Computed values

harmonic transition-state theory on RPBE//rev-vdW-DF2 run on reaction Ni(CH2CHCH)* → Ni* + CH2CHCH* on Ni-terminated δ-Ni2Si(100) (axes b < a < c) precovered with 8.6 SiCl per nm², 1.05 nm² surface supercell (remark: the layer rearranges into a lower form than its reference; the surface itself rearranges; the layer rearranges into a higher form than its reference, and a lower one may exist; the layer has a lower arrangement that the search missed; the barrier may be far too high, as the path may not begin at the reactant's lowest pose; the saddle has no imaginary mode on a rigid slab) finished: log₁₀(k_−1/s⁻¹), reverse step, per site with θ = 1 for each reacting adsorbate, T = 300 °C = 6.6
r2SCAN+rVV10 run on hydroxylated monoclinic ZrO₂(001) surface bearing 7.5 bridging OH/nm², after 7.5 OH/nm² were substituted by Br, surface unit cell of 1.07 nm² finished: mean QTAIM (Bader) atomic charge of added Br bonded to 2 Zr = -0.64 e, average Br-Zr distance for added Br with 2 bonded Zr neighbors = 2.815 Å